cesium dihydrogen phosphate (P2₁, monoclinic), -0.8% biaxial strain in the (001) plane
functional: PBE+D3(BJ)
strain energy: 0.364 meV atom⁻¹
average in-plane stress (tensile positive): -0.495 GPa

ordered Ta₀.₆Nb₀.₄C (C2/m, monoclinic), +2.4% biaxial strain in the (010) plane, other dimensions held
functional: PET-OMat-S (machine-learned potential)
strain energy: 26.86 meV atom⁻¹
average in-plane stress (tensile positive): 15.14 GPa

Co₃Ag (Pmmm, orthorhombic), -1.5% biaxial strain in the (001) plane
functional: EAM (force field)
strain energy: 3.294 meV atom⁻¹
average in-plane stress (tensile positive): -2.713 GPa

ZrTiO4 (Cm), -1.2% biaxial strain in the (010) plane
functional: PBEsol
strain energy: 3.898 meV atom⁻¹
average in-plane stress (tensile positive): -3.871 GPa

ZrSnO₄ (Cmmm, orthorhombic), -3% biaxial strain in the (010) plane
functional: rigid-ion Morse (force field)
strain energy: 45.98 meV atom⁻¹
average in-plane stress (tensile positive): -21.26 GPa

HfVSe₂Te₂, 2D sheet, -2% uniaxial strain along a shortest lattice vector
functional: PET-OMat-S (machine-learned potential)
strain energy: 2.242 meV atom⁻¹
uniaxial stress (tension positive): -0.928 N/m

WZ gallium arsenide, -2.25% uniaxial strain along [11-20]
functional: bond-order (force field)
strain energy: 3.941 meV atom⁻¹
σ (uniaxial, tension positive): -2.460 GPa

carbon (Fd-3m, cubic), -1% uniaxial strain along [001]
functional: PBE
strain energy: 1.981 meV atom⁻¹
σ (uniaxial, tension positive): -10.33 GPa

ordered Ga₀.₅Al₁.₅O₃ (R3, rhombohedral), -3% uniaxial strain along [0001]
functional: PBE
strain energy: 9.875 meV atom⁻¹
σ (uniaxial, tension positive): -11.27 GPa

manganese disulfide (Pa-3, cubic), -2.25% uniaxial strain along [111], other dimensions held
functional: MACE-MPA-0 (machine-learned potential)
strain energy: 6.272 meV atom⁻¹
σ (uniaxial, tension positive): -6.743 GPa

Ag3Cu3Sn2 (Pm), +1.5% uniaxial strain along [010]
functional: PET-OMAD-S (machine-learned potential)
strain energy: 0.630 meV atom⁻¹
σ (uniaxial, tension positive): 0.953 GPa

Sr2HfTiO6 (I4/m), +3% biaxial strain in the (110) plane
functional: MACE-MPA-0 (machine-learned potential)
strain energy: 23.58 meV atom⁻¹
average in-plane stress (tensile positive): 9.126 GPa

KCd₄P₃ (R-3m, rhombohedral), -1.5% biaxial strain in the (0001) plane
functional: PET-OMAD-S (machine-learned potential)
strain energy: 4.098 meV atom⁻¹
average in-plane stress (tensile positive): -1.900 GPa

SiGeP2O (P21), +0.5% biaxial strain in the (010) plane
functional: SevenNet-l3i5+D3(BJ) (machine-learned potential)
strain energy: 0.391 meV atom⁻¹
average in-plane stress (tensile positive): 0.738 GPa

wurtzite InSb (P63mc), +2% biaxial strain in the (10-10) plane
functional: AM05
strain energy: 6.267 meV atom⁻¹
average in-plane stress (tensile positive): 1.519 GPa

elpasolite cesium silver bismuth bromide, -1.6% biaxial strain in the (001) plane
functional: PET-MAD-S 1.6 (machine-learned potential)
strain energy: 2.682 meV atom⁻¹
average in-plane stress (tensile positive): -0.794 GPa

zinc-blende beryllium selenide, -3.6% uniaxial strain along [111], other dimensions held
functional: PBEsol
strain energy: 12.88 meV atom⁻¹
σ (uniaxial, tension positive): -6.598 GPa

germanium monosulfide, 2D sheet, +1% biaxial strain in its plane
functional: PBE
strain energy: 0.753 meV atom⁻¹
avg. in-plane σ2D (tension > 0): 0.452 N/m

NaAgO (F-43m, cubic), -2% biaxial strain in the (001) plane
functional: PET-MAD-S 1.6 (machine-learned potential)
strain energy: 6.002 meV atom⁻¹
average in-plane stress (tensile positive): -3.365 GPa

Pd3Nb2Se8 (Pbam), -3.6% biaxial strain in the (010) plane, other dimensions held
functional: MACE-MPA-0+D3(BJ) (machine-learned potential)
strain energy: 19.73 meV atom⁻¹
average in-plane stress (tensile positive): -4.083 GPa

ordered In₀.₇₅Ga₀.₂₅Te, 2D sheet, +3% biaxial strain in its plane
functional: PET-OMAD-S+D3(BJ) (machine-learned potential)
strain energy: 11.65 meV atom⁻¹
avg. in-plane σ2D (tension > 0): 1.545 N/m

ordered In₀.₅Ga₀.₂₅Al₀.₂₅N (P3m1, trigonal), +2.4% uniaxial strain along [0001]
functional: PBEsol
strain energy: 6.093 meV atom⁻¹
σ (uniaxial, tension positive): 6.477 GPa

Nb₄TaVC₂N₄ (Cm, monoclinic), +2% uniaxial strain along [100]
functional: PET-OMat-S (machine-learned potential)
strain energy: 6.692 meV atom⁻¹
σ (uniaxial, tension positive): 9.405 GPa

ordered W₀.₅Mo₀.₅SSe (P-3m1, trigonal), +0.5% uniaxial strain along [1-100]
functional: PBE+D3(BJ)
strain energy: 0.259 meV atom⁻¹
σ (uniaxial, tension positive): 1.014 GPa

molybdenum trioxide, 2D sheet, +0.75% biaxial strain in its plane
functional: PET-OMAD-S (machine-learned potential)
strain energy: 0.951 meV atom⁻¹
avg. in-plane σ2D (tension > 0): 1.122 N/m

Bi2S3 (R-3m), +2% uniaxial strain along [11-20]
functional: PBE+D3(BJ)
strain energy: 2.095 meV atom⁻¹
σ (uniaxial, tension positive): 1.377 GPa

GaAlNP (Pmm2), +1.5% uniaxial strain along [100], other dimensions held
functional: PET-OMAD-S (machine-learned potential)
strain energy: 2.757 meV atom⁻¹
σ (uniaxial, tension positive): 3.874 GPa

Mg₂PtPd (Fm-3m, cubic), -1% uniaxial strain along [111]
functional: EAM (force field)
strain energy: 1.195 meV atom⁻¹
σ (uniaxial, tension positive): -2.209 GPa

Ga₂Al₄As₃Sb₃ (Cm, monoclinic), -1.5% biaxial strain in the (100) plane
functional: PBEsol
strain energy: 3.577 meV atom⁻¹
average in-plane stress (tensile positive): -1.473 GPa

thallium tetrafluoroaluminate (I4/mcm, tetragonal), +1.5% biaxial strain in the (110) plane, other dimensions held
functional: PBEsol
strain energy: 2.265 meV atom⁻¹
average in-plane stress (tensile positive): 1.879 GPa

ordered Ga₀.₅Al₀.₅As₀.₅Sb₀.₅ (R3m, rhombohedral), +1.6% biaxial strain in the (0001) plane
functional: r2SCAN+rVV10
strain energy: 5.900 meV atom⁻¹
average in-plane stress (tensile positive): 2.250 GPa

ordered Cd₀.₈₇₅Hg₀.₁₂₅S (Cm, monoclinic), +2% biaxial strain in the (010) plane
functional: CHGNet 0.3.0+D3(BJ) (machine-learned potential)
strain energy: 2.418 meV atom⁻¹
average in-plane stress (tensile positive): 0.750 GPa